First-principles data

With r2SCAN+rVV10+SOC, we obtain for hexagonal HfCuGe in P-6m2 (same cell size and shape as HfCuSn) a calculated band gap of 0.0 eV.
Calculations on hexagonal Sc<sub>2</sub>TeS in P6<sub>3</sub>/mmc (-3.6% biaxial strain in (0001), no Poisson relaxation) with HSE06 yield a calculated band gap of 0.0 eV.
With vdW-DF2, we obtain for monoclinic Hf<sub>2</sub>ZrSe<sub>4</sub>S<sub>2</sub> in Cm a calculated band gap of 0.7 eV.
Calculations on cubic Ag<sub>8</sub>BC<sub>3</sub> in Pm-3m with mBEEF yield a calculated band gap of 0.0 eV.
Calculations on hexagonal BaAgP in P-6m2 with TASK yield a calculated band gap of 0.8 eV.
Calculations on trigonal Hf<sub>2</sub>TiSiC<sub>4</sub> in P3m1 with B3LYP yield a calculated band gap of 2.1 eV.
With HSE06, we obtain for tetragonal Ta<sub>2</sub>V in P4/nmm a calculated band gap of 0.0 eV.
With MS2, we obtain for hexagonal NbAuAl in P6<sub>3</sub>/mmc a calculated band gap of 0.0 eV.
Calculations on trigonal SrLaPd<sub>2</sub>As<sub>2</sub> in P-3m1 with SCAN yield a calculated band gap of 0.0 eV.
With AM05, we obtain for tetragonal Cs<sub>2</sub>Li<sub>4</sub>Br<sub>5</sub>Cl in I-42m (under 0.5 GPa pressure) a calculated band gap of 4.7 eV.
Calculations on O1-nickel dioxide in P-3m1 (+3.6% shear, axes [1-100] and [0001]) with PBEsol+DMFT yield a calculated band gap of 1.2 eV.
Calculations on tetragonal MoPtNi<sub>2</sub> in I-4m2 with HSE06 yield a calculated band gap of 0.0 eV.
With HSE06, we obtain for tetragonal Ti<sub>8</sub>NbVCo<sub>2</sub> in I4/mmm (+3% (001) biaxial strain) a calculated band gap of 0.0 eV.
Calculations on triclinic AgZnVSO<sub>3</sub> in P1 with HSE06 yield a calculated band gap of 3.1 eV.
Calculations on monoclinic MgCdSeTe in Cc with HSE06 yield a calculated band gap of 2.3 eV.
Calculations on NbCo2Cu in Fm-3m (+0.75% biaxial strain in the (001) plane) with AM05 yield a calculated band gap of 0.0 eV.
With MN12-SX, we obtain for orthorhombic ScTaN<sub>2</sub>O in Pmc2<sub>1</sub> a calculated band gap of 2.6 eV.
Calculations on tetragonal YPtAuAg in I-4m2 with HSE06 yield a calculated band gap of 0.0 eV.
With HSE06, we obtain for triclinic Cu<sub>2</sub>InAlSe<sub>2</sub>S<sub>2</sub> in P1 a calculated band gap of 1.8 eV.
With HSE06, we obtain for CuBO2 in I-42d a calculated band gap of 2.9 eV.
Calculations on monoclinic Zn<sub>3</sub>BiClI<sub>2</sub> in Pm with r2SCAN yield a calculated band gap of 0.5 eV.
Calculations on infinite-layer CaCuO<sub>2</sub> (+1.6% (110) biaxial strain) with r2SCAN yield a calculated band gap of 0.0 eV. When unstrained CaCuO2 (P4/mmm) is measured, the band gap is 1.5 eV.
With OFR2, we obtain for monoclinic In<sub>3</sub>AlP<sub>2</sub>Sb<sub>2</sub> in Cm a calculated band gap of 0.4 eV.
Calculations on tetragonal ThSiSe in I4/mmm (+3% shear, axes [110] and [001]) with PBEsol yield a calculated band gap of 0.0 eV.
With HSE12, we obtain for SrN2 in I4/mmm a calculated band gap of 0.0 eV.
With TASK, we obtain for trigonal Ba<sub>3</sub>SeTe<sub>2</sub> in P-3m1 (same cell size and shape as Pb<sub>3</sub>SeTe<sub>2</sub>) a calculated band gap of 2.1 eV.
With TASK, we obtain for tetragonal BaSrCl<sub>4</sub> in P4/mmm (superlattice with a 1 + 1 repeat) a calculated band gap of 7.5 eV.
With HLE17, we obtain for beta-hafnium nitride chloride a calculated band gap of 2.5 eV. In experiments on it, the band gap is 3.5 eV (β, indirect, approximate).
Calculations on hexagonal ZrTiNSe in P-6m2 with r2SCAN yield a calculated band gap of 0.0 eV.
Calculations on HfSi5C6 in R3 (-3% biaxial strain in the (0001) plane) with DSH yield a calculated band gap of 2.5 eV.
Calculations on rhombohedral Ag<sub>2</sub>InSnSb<sub>2</sub> in R3m (-2.25% strain applied along the [0001] axis) with HSEsol yield a calculated band gap of 0.0 eV.
With LDA, we obtain for monoclinic MoSTe in Cm (+3% strain applied along the [010] axis) a calculated band gap of 0.7 eV.